Compound & Theory & Remark & Activation energy for migration of the Ta–vacancy pair on Cu sites [eV] \\
\hline
tantalum volume diffusion in crystalline fcc copper & GGA-PBEsol & the same calculation in r2SCAN missed its lab check & 0.75 \\